First-principles data

Crystal  Case  Functional  Remark  Lower limit of log_10[R_uptake(Cu(111))/R_uptake(HfO2)] at 250 °C  Upper limit of the log10 uptake-rate ratio Cu(111)/HfO2 at 250 °C
clean (111) surface of copper in comparison with amorphous HfO2 bearing 6.7 OH per square nanometer  initial uptake of MoO2Cl2 after the inhibitor butanethiol (100 Pa; a layer with a one-molecule gap in each cell wherever it stays), gas-phase precursor at a pressure of 10 Pa  transition-state theory on optB88-vdW//r2SCAN+rVV10 (no better than guessing on published processes)  r2SCAN+rVV10 missed its lab check on sticking probabilities; first steps on ideal surfaces, not a film's selectivity; one patch of a glass that a learned potential made; the limits are for a further step that takes 1 s or no time; this approach missed its lab check on selectivity  -9.5  0.1